Simulation summary

crystal  space group  system  theory  remark  result
SnAu<sub>2</sub>Al<sub>2</sub>  P3m1  at the lattice parameters of Ga<sub>2</sub>Au<sub>2</sub>Sn  LDA  -  N(E) within ~0.2 eV of E<sub>F</sub> 0.421 states/eV per atom
Sc<sub>5</sub>SiSeS<sub>3</sub>  Cm  -3.6% (010) biaxial strain  MS-PBEl  -  N(E) within ~0.2 eV of E<sub>F</sub> 0.377 states/eV per atom
GaNi<sub>2</sub>Y  P6<sub>3</sub>/mmc  -4.5% (0001) biaxial strain  TPSS  -  N(E) within ~0.2 eV of E<sub>F</sub> 0.623 states/eV per atom
AlB2-type ScB2  P6/mmm  -  PBEsol  -  N(E) within ~0.2 eV of E<sub>F</sub> 0.307 states/eV per atom; ⟨v<sub>F</sub>⟩ 6.079 10⁵ m/s
CrMn<sub>2</sub>GeS<sub>6</sub>  R3  +1.5% uniaxial strain parallel to [0001]  optB88-vdW  -  N(E) within ~0.2 eV of E<sub>F</sub> 0.476 states/eV per atom; DOS spin polarization near E<sub>F</sub> -89.05 %; largest local spin magnetic moment μ<sub>spin</sub> 2.561 μB
Al<sub>3</sub>Cr<sub>4</sub>  I4/mmm  +1.6% equibiaxial strain in (001), other strain components zero  r2SCAN  doubtful  N(E) within ~0.2 eV of E<sub>F</sub> 0.357 states/eV per atom; DOS spin polarization near E<sub>F</sub> 55.62 %; largest local spin magnetic moment μ<sub>spin</sub> 2.410 μB; strain energy E<sub>s</sub> 43.49 meV per atom; avg. in-plane stress (+ = tension) 5.890 GPa
PdAg2S  Cmcm  -  optPBE-vdW  -  N(E) within ~0.2 eV of E<sub>F</sub> 0.128 states/eV per atom
OsCoSr<sub>2</sub>O<sub>6</sub>  I4/m  -  PBEsol+SOC  -  N(E) within ~0.2 eV of E<sub>F</sub> 0.800 states/eV per atom; largest local spin magnetic moment μ<sub>spin</sub> 2.566 μB; magnitude of the largest atomic orbital magnetic moment 0.207 μB